Computed values

La2Co3Ge in R-3m
functional: r2SCAN
net moment: 0.00 μB per atom

SrAg6In4 in P-6
functional: r2SCAN
states at the Fermi level per eV per atom of its element (Sr 4d): 0.69
states at the Fermi level per eV per atom of its element (Ag 4d): 0.058
states at the Fermi level per eV per atom of its element (In 5s): 0.093
states at the Fermi level per eV per atom of its element (In 5p): 0.58

Sb8Se9 in R-3m, 121Sb Mössbauer spectrum
functional: r²SCAN+rVV10
mean isomer shift against InSb: -6.10 mm/s

KCu$_2$TaS$_4$ in Ama2, no. 40
functional: r²SCAN shifted to the HSE06 gap
refractive index at 589 nm (along a): 2.38
refractive index at 589 nm (along b): 2.39
refractive index at 589 nm (along c): 2.51

C$_{20}$H$_{36}$N$_2$O$_4$ in P$\bar{1}$, no. 2
functional: r²SCAN+rVV10
field gradient Vzz (N): -9.15 ×10²¹ V/m²
field gradient's asymmetry (N): 0.46
quadrupole coupling size (N): 4.52 MHz
highest NQR line (N): 3.91 MHz

Co$_3$Ir$_2$ in C2/m, no. 12
functional: r2SCAN
states at the Fermi level per eV per atom of its element (Co 3d): 1.10
states at the Fermi level per eV per atom of its element (Ir 5d): 0.86

Rb$_2$NaYBr$_6$ in P2$_1$/c, no. 14
functional: r²SCAN+rVV10
electron mass (at 3° from the normal to the ab plane): 4.3 m_e
electron mass (along b): 5.8 m_e
electron mass (at 3° from a): 12 m_e

Pd2PtGa in Fmmm
functional: r2SCAN
plasma frequency: 4.14 eV
rms Fermi velocity: 4.04 ×10⁵ m/s
resistivity times mean free path: 14.0 ×10⁻¹⁶ Ω m²
lowest plasma frequency: 4.06 eV
highest plasma frequency: 4.23 eV
resistivity times mean free path along best axis: 12.4 ×10⁻¹⁶ Ω m²

Cs2CuCl5 in I4mm
functional: r²SCAN+rVV10
volume: 31.1 Å³ per atom

TlSrIO$_6$ in P312, no. 149
functional: r2SCAN
calculated least direct gap: 2.27 eV
calculated band gap with spin-orbit coupling: 2.19 eV

LiY(CN$_2$)$_2$ in Pbcn, no. 60
functional: r2SCAN
elastic constant (C11): 218 GPa
elastic constant (C12): 20.9 GPa
elastic constant (C13): 21.8 GPa
elastic constant (C22): 33.5 GPa
elastic constant (C23): 19.8 GPa
elastic constant (C33): 69.7 GPa

BaMnVF7 in C2/c
functional: r²SCAN+U
magnetisation: 0.61 T